First-principles data

At the HSE06 level, Li2Fr2SiO4 (space group P-1) shows a theoretical VBM–CBM gap of 4.7 eV.

According to HSE06, Ca10(O2)(PO4)6 (space group P-3) has a theoretical VBM–CBM gap of 5.1 eV.

At the HSE06 level, PaSc2Rb3Te6 (space group C2/m) shows a theoretical VBM–CBM gap of 0.0 eV.

According to HSE06, RhI2Br (space group C2/m) has a theoretical VBM–CBM gap of 1.8 eV.